transition-state theory on optB88-vdW//r²SCAN+rVV10 predicts that the reaction [C6H6N]* + HfCl4 → Cl* + [C6H6N]HfCl3 at a full inhibitor layer of aniline (bound by aniline + OH* → C6H6N* + H2O; 3.3 per nm²) on hydroxylated hexagonal La₂O₃(0001) (10.0 OH/nm²) (1.20 nm² cell, gas at 10 Pa) (remark: not checked against measurements; in the adsorbed product the ligand only bridges to the surface; other bonds change too; the slab has a lower form; the surface has many forms, and lower ones may exist; with estimated vibrations) has an Arrhenius-form activation energy for release of the gaseous product from the surface at 250 °C of 1.38 eV and a common logarithm of k_des in s⁻¹ for the volatile product at 250 °C of 7.4.
transition-state theory on r²SCAN+rVV10 gives the reaction F* + MoCl5 → Cl* + MoFCl4 on F/TiN(111) (1 ML, adsorbed at the next-layer N sites) (0.93 nm² cell, gas at 10 Pa) (remark: not checked against measurements; with estimated vibrations) an Arrhenius-form activation energy for release of the gaseous product from the surface at 250 °C of 1.04 eV, a log10 of the pre-exponential factor for product desorption in s⁻¹ at 250 °C of 17.9 and a common logarithm of k_des in s⁻¹ for the volatile product at 250 °C of 7.9.
transition-state theory on rev-vdW-DF2//r²SCAN+rVV10 gives the reaction C8H17S* + H2O → OctSH + OH* at a full inhibitor layer of 1-octanethiol (bound by OctSH → C8H17S* + ½ H2; 6.1 per nm²) on bare W(110) (1.48 nm² cell, gas at 10 Pa) (remark: r2SCAN+rVV10 missed its lab check on layers' densities and losses) an Arrhenius-form activation energy for release of the gaseous product from the surface at 250 °C of 1.23 eV and a common logarithm of k_des in s⁻¹ for the volatile product at 250 °C of 8.8.
transition-state theory on ωB97M-V//r²SCAN+rVV10 predicts that the reaction O-H* + SiMe3(NMe2) → O-SiMe3* + HNMe2 (SiMe3(NMe2) = (dimethylamino)trimethylsilane) on amorphous Ta2O5 with 4.7 OH per nm² (1.27 nm² cell, gas at 10 Pa) (remark: not checked against measurements; one patch of a glass that a learned potential made; the slab has a lower form) has an Arrhenius-form activation energy for release of the gaseous product from the surface at 250 °C of 0.40 eV.
transition-state theory on r²SCAN+rVV10 gives the reaction Si-H* + MoCl5 → Si-Cl* + MoHCl4 at a full inhibitor layer of butanethiol (bound by BuSH + NH2* → C4H9S* + NH3; 3.4 per nm²) on NH₂/H-terminated Si(100)-(2×1) (one of each per dimer, all NH₂ on the same side of the dimer row) (1.18 nm² cell, gas at 10 Pa) (remark: not checked against measurements; with estimated vibrations) an Arrhenius-form activation energy for release of the gaseous product from the surface at 400 °C of 0.90 eV, a log10 of the pre-exponential factor for product desorption in s⁻¹ at 400 °C of 19.4 and a common logarithm of k_des in s⁻¹ for the volatile product at 400 °C of 12.7.
transition-state theory on r²SCAN+rVV10 predicts that the reaction N-H* + Ru(EtCp)2 → N-Ru(EtCp)* + EtCpH (Ru(EtCp)2 = bis(ethylcyclopentadienyl)ruthenium) at a full inhibitor layer of phenol (bound by phenol → C6H5O* + H*; 1.7 per nm²), less one molecule per cell, on amorphous Si₃N₄, surface groups: 4.3 NH₂/nm² + 4.3 NH/nm² (1.16 nm² cell, gas at 10 Pa) (remark: not checked against measurements; its edge-sharing tetrahedra may be unusually reactive; one patch of a glass that a learned potential made; the slab has a lower form; with estimated vibrations) has an Arrhenius-form activation energy for release of the gaseous product from the surface at 250 °C of 1.31 eV, a log10 of the pre-exponential factor for product desorption in s⁻¹ at 250 °C of 18.4 and a common logarithm of k_des in s⁻¹ for the volatile product at 250 °C of 5.8.
transition-state theory on r²SCAN+rVV10 gives the reaction [C4H9S]* + CoCp(CO)2 → [C4H9S]Co(C5H5)(CO)* + CO (CoCp(CO)2 = dicarbonyl(cyclopentadienyl)cobalt) at a full inhibitor layer of butanethiol (bound by BuSH → C4H9S* + ½ H2; 6.1 per nm²), less one molecule per cell, on bare (111) face of copper (1.48 nm² cell, gas at 10 Pa) (remark: not checked against measurements; with estimated vibrations) an Arrhenius-form activation energy for release of the gaseous product from the surface at 250 °C of 0.39 eV, a log10 of the pre-exponential factor for product desorption in s⁻¹ at 250 °C of 15.4 and a common logarithm of k_des in s⁻¹ for the volatile product at 250 °C of 11.6.
transition-state theory on HSE06-D3(BJ)//r²SCAN+rVV10 predicts that the reaction Ru(cymene)(chd) → C16H21Ru* + H* (by C-H scission, and then H2O leaves to the gas, taking the surface's OH with it; Ru(cymene)(chd) = (1,3-cyclohexadiene)(p-cymene)ruthenium) on OH-terminated wz-CoO(0001), 5.7 bridge-bonded OH per nm², a model for cobalt's native oxide (1.40 nm² cell, gas at 10 Pa) (remark: not checked against measurements; with estimated vibrations) has an Arrhenius-form activation energy for release of the gaseous product from the surface at 250 °C of 1.10 eV and a common logarithm of k_des in s⁻¹ for the volatile product at 250 °C of 7.0.
transition-state theory on ωB97M-V//r²SCAN+rVV10 predicts that the reaction C4H10O3P* + H2 → BuPO3H2 + H* at a full inhibitor layer of butylphosphonic acid (bound by BuPO3H2 + OH* → PC4H10O3* + H2O; 1.4 per nm²) on amorphous WO₃ slab with a surface OH density of 4.1 per nm², modeling the native oxide on tungsten (1.46 nm² cell, gas at 10 Pa) (remark: r2SCAN+rVV10 missed its lab check on layers' densities and losses; one patch of a glass that a learned potential made; other bonds change too) has an Arrhenius-form activation energy for release of the gaseous product from the surface at 250 °C of 1.10 eV and a common logarithm of k_des in s⁻¹ for the volatile product at 250 °C of 10.1.
transition-state theory on optB88-vdW//r²SCAN+rVV10 gives the reaction [C6H6N]* + Hf(NMe2)4 → NMe2* + [C6H6N]Hf(NMe2)3 (Hf(NMe2)4 = tetrakis(dimethylamido)hafnium) at a full inhibitor layer of aniline (bound by aniline + OH* → C6H6N* + H2O; 4.9 per nm²), less one molecule per cell, on hydroxylated (0001) surface of wurtzite ZnO with 5.6 bridging OH groups per nm² (1.44 nm² cell, gas at 10 Pa) (remark: not checked against measurements; a surface atom is drawn up, over an unknown barrier; in the adsorbed product the ligand only bridges to the surface; other bonds change too; the polar slab has an unscreened field; with estimated vibrations) an Arrhenius-form activation energy for release of the gaseous product from the surface at 250 °C of 1.75 eV and a common logarithm of k_des in s⁻¹ for the volatile product at 250 °C of 6.4.
transition-state theory on ωB97M-V//r²SCAN+rVV10 predicts that the reaction O-H* + Mn(iPr-amd)2 → O-Mn(iPr-amd)* + HiPr-amd (Mn(iPr-amd)2 = bis(N,N'-diisopropylacetamidinato)manganese) on SiOCH model surface of methylated a-SiO₂ (2.8 Si-CH₃/nm², 1.4 OH/nm²) (1.45 nm² cell, gas at 10 Pa) (remark: not checked against measurements; an upper limit; one patch of a glass that a learned potential made; the slab may have a lower form) has an Arrhenius-form activation energy for release of the gaseous product from the surface at 250 °C of 1.67 eV and a common logarithm of k_des in s⁻¹ for the volatile product at 250 °C of 3.7.
transition-state theory on HSE06-D3(BJ)//r²SCAN+rVV10 gives the reaction Mo(CO)3(cht·H)* + H2 → Mo(CO)2(cht·H)(H2)* + CO on amorphous TiO2 with 4.1 OH per nm², carrying the product of O-H* + Mo(cht)(CO)3 → O-Mo(CO)3(cht·H)* (1.46 nm² cell, gas at 10 Pa) (remark: not checked against measurements; one patch of a glass that a learned potential made) an Arrhenius-form activation energy for release of the gaseous product from the surface at 250 °C of 0.26 eV and a common logarithm of k_des in s⁻¹ for the volatile product at 250 °C of 13.0.
transition-state theory on rev-vdW-DF2//r²SCAN+rVV10 gives the reaction C8H17S* + H2 → OctSH + H* at a full inhibitor layer of 1-octanethiol (bound by OctSH → C8H17S* + ½ H2; 5.7 per nm²) on bare Ru(0001) (1.57 nm² cell, gas at 10 Pa) (remark: r2SCAN+rVV10 missed its lab check on layers' densities and losses) an Arrhenius-form activation energy for release of the gaseous product from the surface at 250 °C of 1.99 eV and a common logarithm of k_des in s⁻¹ for the volatile product at 250 °C of 0.9.
transition-state theory on ωB97M-V//r²SCAN+rVV10 predicts that the reaction O-H* + MoF6 → O-MoF5* + HF (with that O pulled off the surface in the product's settled form) on amorphous InGaZnO₄ with 6.9 OH/nm² (1.16 nm² cell, gas at 10 Pa) (remark: not checked against measurements; a lower, reacted state exists; one patch of a glass that a learned potential made; other bonds change too; the slab has a lower form; with estimated vibrations) has an Arrhenius-form activation energy for release of the gaseous product from the surface at 250 °C of 0.82 eV and a common logarithm of k_des in s⁻¹ for the volatile product at 250 °C of 8.5.
transition-state theory on r²SCAN+rVV10 gives the reaction [C6H6N]* + LaCp3 → C5H5* + [C6H6N]La(C5H5)2 (LaCp3 = tris(cyclopentadienyl)lanthanum) at a full inhibitor layer of aniline (bound by aniline + OH* → C6H6N* + H2O; 4.2 per nm²) on amorphous HfO2 with 6.7 OH per nm² (1.19 nm² cell, gas at 10 Pa) (remark: not checked against measurements; one patch of a glass that a learned potential made; with estimated vibrations) an Arrhenius-form activation energy for release of the gaseous product from the surface at 250 °C of 1.47 eV, a log10 of the pre-exponential factor for product desorption in s⁻¹ at 250 °C of 19.6 and a common logarithm of k_des in s⁻¹ for the volatile product at 250 °C of 5.5.
transition-state theory on optB88-vdW//r²SCAN+rVV10 predicts that the reaction O-H* + Hf(NMe2)4 → O-Hf(NMe2)3* + HNMe2 (Hf(NMe2)4 = tetrakis(dimethylamido)hafnium) at a full inhibitor layer of bis(dimethylamino)dimethylsilane (bound by SiMe2(NMe2)2 + H* → SiC4H12N* + C2H7N; 2.0 per nm²), less one molecule per cell, on amorphous MoO₃ slab with a surface OH density of 4.1 per nm², modeling the native oxide on molybdenum (1.46 nm² cell, gas at 10 Pa) (remark: not checked against measurements; its electronic state is in doubt; one patch of a glass that a learned potential made; with estimated vibrations) has an Arrhenius-form activation energy for release of the gaseous product from the surface at 250 °C of 1.00 eV and a common logarithm of k_des in s⁻¹ for the volatile product at 250 °C of 9.2.